Computed values

Calculations on Cs<sub>2</sub>Se (dicesium selenide) (Pnma) with an independent-particle absorption spectrum (r²SCAN+rVV10, shifted to HSE06's gap) yield a threshold energy hν for an absorption coefficient of 1 per micron of 3.28 eV, an IPA optical dielectric constant of 4.04, an Abbe coefficient of 11.4, a spread in the absorption edge across light polarizations of 0.18 eV and a theoretical optical absorption edge minus bandgap of 0.37 eV.
With r²SCAN with independent particles and G0W0's gap, where absorption reaches 1 per μm, we obtain for TiSnO<sub>4</sub> (Cmmm) a threshold energy hν for an absorption coefficient of 1 per micron of 4.36 eV.
With r²SCAN+rVV10 with independent particles and HSE06's gap, where absorption reaches 1 per μm, we obtain for Hg<sub>3</sub>ZrTe<sub>2</sub>Br<sub>6</sub> (R-3m) a threshold energy hν for an absorption coefficient of 1 per micron of 3.39 eV.
Calculations on Mg<sub>2</sub>ZnBN<sub>3</sub> (Pmmm) with r²SCAN+rVV10 with independent particles and HSE06's gap, where absorption reaches 1 per μm (remark: by direct transitions alone, 1.40 eV above the indirect gap) yield a threshold energy hν for an absorption coefficient of 1 per micron of 3.67 eV.
With r²SCAN with independent particles and HSE06's gap, where absorption reaches 1 per μm, we obtain for K3Hg6Sn4F23 (C2/m) (remark: by direct transitions alone, 0.14 eV above the indirect gap) a threshold energy hν for an absorption coefficient of 1 per micron of 3.61 eV.
With r²SCAN with independent particles and HSE06's gap, where absorption reaches 1 per μm, we obtain for cubic dirubidium telluride (remark: by direct transitions alone, 0.20 eV above the indirect gap) a threshold energy hν for an absorption coefficient of 1 per micron of 2.86 eV.
Calculations on Hf<sub>3</sub>ZrO<sub>4</sub>Se<sub>4</sub> (R3) with r²SCAN with independent particles and HSE06's gap, where absorption reaches 1 per μm (remark: by direct transitions alone, 0.72 eV above the indirect gap) yield a threshold energy hν for an absorption coefficient of 1 per micron of 3.81 eV.
Calculations on Mg<sub>2</sub>Si (dimagnesium silicide) (Fm-3m) with r²SCAN with independent particles and G0W0's gap, where absorption reaches 1 per μm (remark: by direct transitions alone, 1.90 eV above the indirect gap) yield a threshold energy hν for an absorption coefficient of 1 per micron of 2.68 eV.
With r²SCAN+rVV10 with independent particles and HSE06's gap, where absorption reaches 1 per μm, we obtain for defect chalcopyrite zinc indium telluride a threshold energy hν for an absorption coefficient of 1 per micron of 1.79 eV.
Calculations on Ba10N5Br4Cl (R-3m) with r²SCAN+rVV10 with independent particles and HSE06's gap, where absorption reaches 1 per μm (remark: 0.49 eV above the gap) yield a threshold energy hν for an absorption coefficient of 1 per micron of 2.39 eV.
Calculations on NaSnN (P6<sub>3</sub>mc) with r²SCAN with independent particles and rev-vdW-DF2's gap, where absorption reaches 1 per μm (remark: by direct transitions alone, 0.43 eV above the indirect gap) yield a threshold energy hν for an absorption coefficient of 1 per micron of 1.46 eV.
With an independent-particle absorption spectrum (r²SCAN, shifted to HSE06's gap), we obtain for KNaAu<sub>2</sub>H<sub>6</sub> (Cmme) (remark: by direct transitions alone, 0.08 eV above the indirect gap) a threshold energy hν for an absorption coefficient of 1 per micron of 1.81 eV.